DFT results

Cu(111) (bare) versus SiOCH, represented by methylated amorphous SiO$_2$ with 2.8 Si–CH$_3$ and 1.4 OH per nm², initial uptake of AlCl3 after the inhibitor (dimethylamino)trimethylsilane (100 Pa; a layer with a one-molecule gap in each cell wherever it stays, which leaves SiOCH with none), precursor pressure of 10 Pa by transition-state theory on r²SCAN+rVV10 (no better than guessing on published processes) (remark: this method missed its lab check on sticking probabilities; first steps on ideal surfaces, not a film's selectivity; one patch of a glass that a learned potential made; the limits are for a further step that takes 1 s or no time; the slab may have a lower form; this approach missed its lab check on selectivity; uptake on Cu(111) may be too high) -> lower bound on the uptake rate on Cu(111) relative to that on SiOCH at 250 °C, as log10 -1.7, lower bound on the uptake rate on Cu(111) relative to that on SiOCH at 350 °C, as log10 -3.8, orders of magnitude by which uptake on Cu(111) is faster than on SiOCH at 250 °C, upper limit 0.0, orders of magnitude by which uptake on Cu(111) is faster than on SiOCH at 350 °C, upper limit 0.1